CoNiPt₂ (space group P-1, no. 2) by PBEsol → density of states within about 0.4 eV of the Fermi level 1.245 states/eV per atom, spin polarisation near the Fermi level -48.80 %, largest spin moment on one atom 1.921 μB, energy of mixing from NiPt and CoPt in the C2/m structure -1.860 meV/atom
TaV₅CrGa (space group Pmm2, no. 25) by MACE-MPA-0 (machine-learned potential) → volume 13.9 Å³ per atom
ordered ReS₀.₅Te₁.₅ (space group P-1, no. 2) by rVV10 → computed band gap 0.38 eV
CaPdIn₂ (001) (space group Cmcm, no. 63), thickness t = 15.5 Å by vdW-DF3-opt1 → density of states within about 0.2 eV of the Fermi level 0.543 states/eV per atom
Pt2Se3Te (space group C2/m) by rev-vdW-DF2 → lattice constant a 12.08 Å, lattice constant b 3.865 Å, lattice constant c 12.06 Å, density 9.651 g/cm³, mean distance to the nearest neighbour 2.570 Å, β of the conventional cell 112.8 °
Hf₅Ru₆Sn (001) (space group Immm, no. 71), thickness t = 20.4 Å by optB88-vdW → work function 4.78 eV
TiCo₂Al₃ (space group P4/mmm, no. 123), Pb on the Al site (Pb_Al) (8-fold site), 1-in-12 replacement by r2SCAN → density of states within about 0.4 eV of the Fermi level 0.618 states/eV per atom
TaVN (space group P3m1, no. 156) by HSE06 → density of states within about 0.2 eV of the Fermi level 0.374 states/eV per atom, mean Fermi velocity 6.012 10⁵ m/s